According to r2SCAN, cubic intermetallic Ti2FeRu (Fm-3m, cubic) has a mean atoms-in-molecules (AIM) basin volume for Ti of 9.3 Å^3, a mean atoms-in-molecules (AIM) basin volume for Fe of 15.4 Å^3 and a mean atoms-in-molecules (AIM) basin volume for Ru of 20.5 Å^3.
At the r2SCAN level, Fe9Ge (C2/m) (remark: metallic, and in good metals electrons carry most of the heat) shows a ratio of bulk modulus to shear modulus of 2.12, a longitudinal sound velocity of 5.91 km/s, a transverse elastic wave velocity v_t of 3.18 km/s, an average speed of sound of 3.55 km/s, a characteristic Debye temperature Θ of 464 K and a κ_ph,min of 1.3 W/m-K.
According to r2SCAN, Mg2RuSi (P63/mmc) has a bulk elastic modulus of 98 GPa.
At the r²SCAN+rVV10 level, monoclinic sodium strontium lanthanum selenide (NaSr2LaSe4) (P2/m, monoclinic) shows a VB1–VB2 splitting of 0.00 eV.